We ran HISS on the point defect Sn_I (site 2 of 2) in a sheet of LiInI4O12 (sublattice concentration 1/8) (remark: doubtful) and found that its calculated largest eigenvalue gap in the neighborhood of the Fermi level is 3.661 eV.

We ran DFT (r2SCAN) on Ti2Ir2SiGe (space group Pmn21) and found that its volume is 14.9 Å3/atom.

We ran DFT (PBEsol) on hexagonal Ba5Al5Si (space group P-6m2) and found that its near-Fermi-level density of states (DOS, window half-width ≈ 0.4 eV) is 0.526 states/eV per atom.

When the (001) face of monoclinic Na3ScF6 (space group P21/c) (4.1-Å-thick slab) is calculated with DFT-LDA, the E_vac − E_VBM is 7.12 eV.

We ran MACE-MPA-0 (machine-learned potential) on the (11-20) face of trigonal TaNb2VC2 (space group P3m1) (7.7-Å-thick slab) and found that its E_surf is 2.84 J/m2.

When tetragonal Mg2Au3Bi (space group P4/mmm) is calculated with DFT (r2SCAN), the length of lattice vector a is 3.333 Å, the lattice constant c is 10.67 Å, the density ρ is 11.89 g/cm³, the avg. NN distance rNN is 2.873 Å and the shortest interatomic distance is 2.783 Å.

When MgSn2Pb2Se5 (space group Cm) is calculated with SCAN+rVV10 (remark: doubtful: it includes the strain energy of another functional's geometry), the formation energy per atom is -0.64 eV atom⁻¹.

We ran DFT (PBEsol) on Ru substituting for Ca in CaWO4 (space group I41/a) (1 in 8) and found that its substitutional energy is 9.23 eV.

We ran hybrid DFT (HSE06) on N substituting for O (next to 2 Cd and 2 Zn) in CdZn4O5 (space group Imm2) (1 in 15) and found that its length of lattice vector a is 3.259 Å, its unit cell dimension b is 16.68 Å, its lattice constant c is 4.680 Å, its mean distance between the dopant and its 4 nearest neighbours is 2.101 Å and its ΔV/V (per-atom volumes) is 0.261 %.

We ran DFT (r2SCAN) on the point defect Ag_Rh in tetragonal ScRh2Ni (space group P4/mmm) (sublattice concentration 1/16) and found that its substitutional energy is 0.81 eV.

We ran SevenNet-0 (machine-learned potential) on Hf5ZrSn2Ge (space group Amm2) and found that its bulk modulus K is 110 GPa.

We ran hybrid DFT (HSE06) on the (100) face of monoclinic ordered Cd0.6Zn0.4S (space group C2) (4.5-Å-thick slab) and found that its avg. NN distance rNN is 2.316 Å, its separation of the film's two opposite outermost atomic planes is 3.929 Å and its shortest interatomic distance is 2.228 Å.

When the (101) surface of Ca3Pd2 (space group P4/mbm) (14.5 Å film) is calculated with DFT (r2SCAN), the E_vac − EF is 2.92 eV.

We ran DFT (PBEsol) on trigonal Y3PS2 (space group P-3m1) and found that its bulk modulus K is 99 GPa.

When Zr10ZnCdPb6 (space group P-31m) is calculated with PET-MAD-S 1.6 (machine-learned potential), the isotropic shear modulus μ (Hill approximation) is 55.85 GPa, the Young's modulus (Voigt–Reuss–Hill average) is 139.0 GPa, the highest zone-center phonon frequency of the computed cell is 210.5 cm-1, the mixing enthalpy with respect to P63/mcm Zr5CdPb3 and P63/mcm Zr5ZnPb3 is 3.084 meV atom⁻¹, the Poisson's ratio (Hill) is 0.245 and the polycrystalline longitudinal sound velocity is 4.152 km s⁻¹.

We ran DFT (r2SCAN) on Pt substituting for Ni in Sc3NiZn2 (space group C2/m) (1 in 4) and found that its length of lattice vector a is 4.659 Å, its unit cell dimension b is 13.85 Å, its lattice constant c is 3.278 Å, its mean distance between the dopant and its 8 nearest neighbours is 2.820 Å and its ΔV/V (per-atom volumes) is 1.014 %.

We ran DFT (r2SCAN) on Li8Be4Sn3Ge (space group P-43m) (remark: doubtful: the gap is so narrow that the bands may be inverted) and found that its conduction-band effective mass is 0.30 m_e.

We ran hybrid DFT (HSE06) on Se substituting for As in Sr4As2Te (space group I41/amd) (1 in 8) and found that its calculated largest eigenvalue gap in the neighborhood of the Fermi level is 1.630 eV and its calculated occupied-unoccupied gap is 0.000 eV.

We ran DFT (PBEsol) on the point defect V_Se⁰ (next to 1 Ag and 3 Sn) in rhombohedral Ag2CoSn3Se8 (space group R-3m) (28-atom supercell) and found that its near-Fermi-level density of states (DOS, window half-width ≈ 0.4 eV) is 0.320 states/eV per atom, its DOS spin polarization near EF is 4.64 %, its net μ_spin per cell is 0.484 μ_B and its highest spin magnetic moment among all atomic sites is 0.669 μ_B.

When Cd substituting for Cu in YCuSnS3 (space group Ama2) (1 in 6) is calculated with DFT (PBEsol), the substitutional energy is 1.26 eV.

We ran DFT (r2SCAN) on the (100) surface of Ir4Pt5 (space group I4/mmm) (4.1 Å film) and found that its E_surf is 2.36 J/m2.

When the (001) face of scheelite RbReO4 (9.7-Å-thick slab) is calculated with GW (G₀W₀@r2SCAN), the calculated band gap is 8.50 eV.

When the (010) face of monoclinic GeSi2 (space group P21/m) (H-capped slab of thickness 7.8 Å) is calculated with DFT (PBEsol), the γ (relative to bulk and molecular H2) is 0.214 J/m2.

We ran PET-OMAD-S (machine-learned potential) on the point defect Nb_Zr in tetragonal HfZrMoZn (space group P4mm) (sublattice concentration 1/8) and found that its substitutional energy is 0.19 eV.

We ran PBEsol+SOC on orthorhombic Y4IrSi7 (space group Cmcm) (distant dopant pair) (remark: doubtful) and found that its near-Fermi-level density of states (DOS, window half-width ≈ 0.4 eV) is 0.358 states/eV per atom.

When Ga substituting for Ge in CuGePS (space group R3m) (1 in 13) is calculated with rev-vdW-DF2, the near-Fermi-level density of states (DOS, window half-width ≈ 0.4 eV) is 0.179 states/eV per atom.

We ran hybrid DFT (HSE06) on the point defect V_Ru⁰ (next to 8 Si) in tetragonal ordered RuGe0.125Si0.875 (space group P4/mmm) (relative to the pure elements, supercell of 32 atoms) (remark: doubtful: it includes the strain energy of another functional's geometry) and found that its defect formation enthalpy ΔHf is 3.25 eV.

When the point defect Ga_Al⁰ (next to 4 Al and 8 Cu) in triclinic Cu7GaAl4 (space group P-1) (relative to the pure elements, supercell of 24 atoms) is calculated with hybrid DFT (HSE06) (remark: doubtful: it includes the strain energy of another functional's geometry), the defect formation enthalpy ΔHf is 0.23 eV.

When cubic BaSrHfZrO6 (space group F-43m) is calculated with DFT (PBEsol), the direction-averaged optical dielectric constant is 4.683, the orientationally averaged refractive index in the long-wavelength limit is 2.164 and the linear birefringence (e-ray index minus o-ray index) is 0.000.

When orthorhombic CoPtNi2SiGe (space group Imm2) is calculated with DFT (r2SCAN), the average distance between Si and its 9 nearest neighbours is 2.421 Å.

We ran hybrid DFT (HSE06) on the point defect Ge_Se⁰ (next to 2 Ge and 1 Sn) in monoclinic ordered Sn0.5Ge0.5Se (space group P21/c) (32-atom supercell) and found that its calculated largest eigenvalue gap in the neighborhood of the Fermi level is 0.418 eV and its calculated occupied-unoccupied gap is 0.321 eV.

When the (001) face of cubic NaMoF6 (space group Fm-3m) (4.2-Å-thick slab) is calculated with hybrid DFT (HSE06) (remark: doubtful: this k-mesh is coarse for a metal), the conduction band minimum below the vacuum level is 5.00 eV.